Simulation summary

compound  symmetry  functional  remark  magnetization M [Bohr magnetons per atom]
monoclinic Tl2PbZrS4  C2/c, monoclinic  DFT-r2SCAN  -  0.00
triclinic Cd7Zn8SnTe12Se4  P1, triclinic  HSEsol  -  0.00
triclinic Sr15Cu8Ir8SbO48  P1, triclinic  r2SCAN+U  the magnetic order is undecided  0.09
triclinic AgCu8Mg16In7Se32  P1, triclinic  r2SCAN+rVV10  -  0.00
orthorhombic Sr2Cu3Ge5  Ibam, orthorhombic  DFT-r2SCAN  -  0.00
triclinic FeBe8Si7As12P4  P1, triclinic  DFT-r2SCAN  the magnetic order is undecided  0.12
Ti2Si  I4/mcm  DFT-PBEsol  -  0.00
hexagonal SrLaPt2P2  P63/mmc, hexagonal  DFT-r2SCAN  -  0.00